Computed values

When the reaction O-BCl2* + H → O-BCl* + HCl (ligand's removal by a hydrogen atom; following O-H* + BCl3 → O-BCl2* + HCl; the grafted B is bonded to one O of the surface) on hydroxylated α-cristobalite SiO2(101) with 4.9 single silanols per nm² (slab model with a 1.63 nm² lateral cell) is calculated with r2SCAN+rVV10, the transition-state Bader charge of the reacting B atom is 1.76 e, the transition-state Bader charge of the reacting Cl atom is -0.35 e and the transition-state Bader charge of the reacting H atom is 0.16 e. We ran r2SCAN ΔSCF on HSE06 geometries on an O atom (bonded to 4 Zr at 2.05 to 2.57 Å; 4.8 Å into the amorphous ZrO2 from the interface) in a stack of amorphous ZrO2 on amorphous SiO2 (remark: atoms' shifts narrowly missed their lab check; one small model of the interface) and found that its core-level shift (CLS) of O 1s from its mean binding energy at interior sites of the amorphous ZrO2 is -0.02 eV. When gaseous Te(SiH3) (name: (silyl)tellurium) is calculated with PBE0-D3(BJ)//ωB97X-D3(BJ) (remark: not checked against measurements), the vertical ionization energy is 8.68 eV, the ionization energy (adiabatic) is 8.52 eV, the EA_v is 2.22 eV, the adiabatic electron affinity (AEA) is 2.34 eV and the vertical electron detachment energy of the anion is 2.46 eV. When the reaction of [Ni(H2O)6]²⁺ with C3H3N2⁻ in water to give [Ni(C3H4N2)(OH)(H2O)4]⁺ and H2O (ligand, in any protonation state: pyrazole) is calculated with LC-ωPBE-D3(BJ)/SMD//B3LYP-D4 with no outer waters (remark: the same calculation in ωB97M-V/SMD missed its lab check; the method's mean absolute error on like measurements is 8.8 log units), the decadic logarithm of the complexation constant at 25 °C is 15.6. When C54 TiSi2(001) with 8.3 H atoms per nm², deposited at random and annealed (mean of 2 samples, 157 Å² surface cell, with a the shortest axis and c the longest) is calculated with r2SCAN (remark: not checked against measurements; the bare face reconstructs in this cell), the k∥-conserving fraction of electron reflection is 0.30 and the interband reflection probability of electrons is 0.54. We ran r2SCAN on an O atom (bonded to 2 Zr at 2.05 to 2.10 Å and 1 Hf at 2.10 Å; 2.9 Å from the defect's centre; 3.6 Å into the orthorhombic Hf0.5Zr0.5O2 from the electrode's outer plane that the polarization points away from) at an O vacancy (1.3 Å outside the electrode's outer plane that the polarization points away from) in a stack of orthorhombic-phase Hf0.5Zr0.5O2 with TiN(111) top and bottom electrodes and 5.6 O atoms added per nm² (remark: one small model of the interface; the oxide has a head-to-head domain wall) and found that its ground-state Bader charge of O is -1.34 e and its electron gain Δn at the core-hole site (bands within ~1 eV of EF) is 0.00. When sodium on the boron site in freestanding monolayer h-BN is calculated with HSE06 (remark: such sites, shapes and spins missed their lab check), the shortest Na–N bond length, charge state -1 is 2.17 angstrom, the Bader charge of the Na atom in charge state -1 is 0.87 e, the total spin moment, charge state -2 is 0.0 μB, the shortest Na–N bond length, charge state -2 is 2.17 angstrom and the Bader charge of the Na atom in charge state -2 is 0.85 e. We ran rev-vdW-DF2 on PF2 adsorbed on Si-terminated PtSi(011) (axes b < a < c) (remark: this method missed its lab check) and found that its formation energy (gas-phase references: HF, PH3, H2) is -1.34 eV. When the reaction Ni(CH3N(CH3)CH2C(CH3)O)(dmap)* → Ni(dmap)* + CH3N(CH3)CH2C(CH3)O* on Si-terminated NiSi2(111) (dmap: 1-dimethylamino-2-propoxide) is calculated with harmonic transition-state theory on RPBE//rev-vdW-DF2, the log10 k_fwd (s⁻¹) at 200 °C is 8.7, the log10 k_fwd (s⁻¹) at 300 °C is 9.5, the log10 k_fwd (s⁻¹) at 400 °C is 10.0 and the log10 of the reverse rate coefficient in s⁻¹ per surface site at 300 °C, for unit coverages of the reacting species is -1.7. When the fluorine–vacancy pair moving on the oxygen sublattice in hafnon (hafnium silicate) (path: the lowest for long-range travel, charge +1) is calculated with r2SCAN (remark: not checked against measurements), the migration energy barrier is 4.15 eV. When 2H-phase MoSe2 (P63/mmc) with 1% As-for-Se substitution (dopant concentration 3.2×10²⁰ cm⁻³) (bulk layered material, ordered neutral dopants, lattice constants fixed at pristine r2SCAN+rVV10 values, SOC neglected) is calculated with TASK on r2SCAN+rVV10 geometries (remark: the same calculation in HSE06 missed its lab check), the computed ΔEg (undoped host, same hole density, jellium background) is 0.003 eV, the m*_opt (undoped host + jellium, same hole concentration) is 0.911 m0 and the unscreened free-carrier plasma energy of the dopant-free host under p-type jellium doping to the same carrier concentration is 0.699 eV. When wurtzite AlN with In on 41.7% of the cation sites (stress-free, one quasi-random Al28In20N48 cell, uniform polarization reversal through the layered hexagonal structure) is calculated with r2SCAN+rVV10, the mean distance moved by the anions relative to the cations is 1.276 angstrom and the effective charge per anion over the polarization reversal path is -2.97 e. We ran r2SCAN on aluminum at a Σ5 coincidence-site-lattice symmetric tilt boundary in fcc Cu, (310) plane and [001] tilt axis (taking the place of copper atoms, 2.47 solute atoms per square nanometre) and found that its shortest Al-Cu contact is 2.59 angstrom, its net Bader charge of the Al solute atom is 1.42 e and its additional expansion perpendicular to the boundary plane vs. the clean boundary is 0.03 angstrom. When an O atom (bonded to 2 Ga and 2 Zn; 2.40 Å from the defect) at an O vacancy holding one H (charge +1; as H on metal; the missing O was bonded to 3 Ga; nearest metals Ga at 1.8 Å, Ga at 2.0 Å, Ga at 2.2 Å, Ga at 3.1 Å and Zn at 3.1 Å) in amorphous In-Ga-Zn oxide (In:Ga:Zn = 1:4:1) is calculated with LAK on r2SCAN geometries (remark: such values missed their lab check; a learned potential made the glass), the ¹⁷O C_Q is 3.82 MHz. When HfCl4 adsorbed on Rh(111) (clean surface) (0.99 nm² of surface per supercell) is calculated with r2SCAN+rVV10 (remark: r2SCAN+rVV10's magnetism here may be an artefact), the shortest distance from the molecule's Hf to the surface's Rh is 2.47 angstrom, the shortest distance from the molecule's Cl to the surface's Rh is 2.41 angstrom, the maximum adsorption-induced Hf–Cl bond stretching in the molecule is 9 % and the q_Bader of the adsorbed molecule is -0.14 e. We ran r2SCAN with a full core hole on the mean spectrum of 8 random O atoms in amorphous InGaZnO4 of low density (5.24 g/cm³) (defect-free, quenched sample 4, 1 eV broadening, energy scale calibrated to ZnO's measured peak) (remark: not checked against measurements; a learned potential made the glass) and found that its σ_abs at the only O K-edge peak is 0.97 Mb. We ran r2SCAN+rVV10 on fluorine-modified α-Al2O3(0001) (0.7 O/nm² of the bare surface replaced, each by 2 F) (periodic surface cell, 1.37 nm² in area) (remark: from a provisional projection) and found that its mean ICOHP for F-Al pairs where the added F binds to 1 Al is -7.74 eV and its ICOBI-derived mean bond order of F–Al bonds formed by added F having 1 Al in the first coordination shell is 0.66. When the reaction Si-O + H2 → Si-H + H-O of one molecule with one Si-O bond in Si22C22O33H66 model of organosilicate glass (SiCOH) with a methyl-to-silicon ratio of 1 (at one 1.63 Å bond picked for a low product, with the attacked Si bonded to 3 O and 1 C, and the leaving O to 2 Si at an angle of 135° to the bond, at the transition state) is calculated with r2SCAN+rVV10 (remark: the glass is a bond-switching model), the attacked-Si Bader charge is 3.07 e, the net Bader charge on the departing O is -1.54 e, the atoms-in-molecules (AIM) net charge of the molecule's attacking hydrogen is -0.62 e and the net Bader charge on the transferring H is 0.57 e. When gaseous Rh(acac)(C4H6) (name: (acetylacetonato)(butadiene)rhodium) is calculated with ωB97M-V//ωB97X-D3(BJ), the rhodium 4d content of the orbital vacated by vertical electron removal is 84 %, the rhodium 5s content of the orbital vacated by vertical electron removal is 6 %, the oxygen 2p content of the orbital vacated by vertical electron removal is 4 % and the RMS radius of the orbital vacated by vertical ionization is 1.2 angstrom. When an interstitial fluorine atom in wurtzite zinc oxide (P63mc, no. 186) is calculated with HSE06 (remark: a lower state may be missing; a further charge may be stable; this method missed its lab check), the most positive stable charge state is 0.00 e and the lowest stable net charge is -1 e. We ran ωB97M-V//r2SCAN+rVV10 on GaMe3 adsorbed on bare bixbyite Y2O3(111) (molecular adsorbate, areal density 0.52 nm⁻²) (remark: not checked against measurements) and found that its adsorption energy, negative when adsorption is favourable is -2.19 eV. When the gas-phase dissociation GaMe2(NCO)⁻ → GaMe2⁻ + NCO is calculated with ωB97M-V//ωB97X-D3(BJ) (remark: not checked against measurements), the reaction energy for dissociation at 0 K is 4.19 eV. When an isolated system of one neutral iodine atom and one neutral iridium atom (lowest electronic state obtained, classical binary collision, repulsive part of the potential only, iridium on iodine at rest, incident energy in the lab frame) is calculated with scalar-relativistic r2SCAN (remark: not checked against measurements), the nuclear stopping cross section per target atom at a projectile energy of 251 eV is 688 eV Å², the nuclear stopping cross section per target atom at a projectile energy of 754 eV is 1380 eV Å², the nuclear stopping cross section per target atom at a projectile energy of 2515 eV is 2660 eV Å² and the nuclear stopping cross section per target atom at a projectile energy of 7544 eV is 4500 eV Å². We ran transition-state theory on optB88-vdW//r2SCAN+rVV10 (no better than guessing on published processes) on the initial uptake of tetrakis(tert-butoxo)hafnium after the inhibitor butylphosphonic acid (100 Pa; a full layer wherever it stays) on bare Cu(111) versus amorphous HfO2 with 6.7 OH per nm² (precursor at 10 Pa) (remark: r2SCAN+rVV10 missed its lab check on sticking probabilities; first steps on ideal surfaces, not a film's selectivity; one patch of a glass that a learned potential made; this approach missed its lab check on selectivity; uptake on Cu(111) is rough; uptake on HfO2 is rough) and found that its decadic logarithm of the uptake rate ratio r(Cu(111))/r(HfO2) at 150 °C is -21.8, its decadic logarithm of the uptake rate ratio r(Cu(111))/r(HfO2) at 250 °C is -17.4 and its decadic logarithm of the uptake rate ratio r(Cu(111))/r(HfO2) at 350 °C is -14.4.